Computed values

formula & system & theory & remark & E$_B$(Hf 4f7/2) (adsorbate-free surface E$_{vac}$ = 0, calibrated to one experimental line) [eV] \\
\hline
bare monoclinic HfO2(001) & surface Hf atom (bonded to 6 O, and to O of the adsorbate; 1.0 Å below the adsorbate-free surface's top heavy atom) beside reacted Si(OEt)4 (split into C6H15O3Si (on Hf and O) and C2H5O (on Hf)), coverage 0.95 per nm² & HSE06 ΔSCF on r2SCAN+rVV10 geometries & its lab check passed, but had no case like this; the surface is metastable, as it has a lower form; its calibration, in a metal, may not carry over; other products may be lower; less sure for a transition metal in a compound & 21.94 \\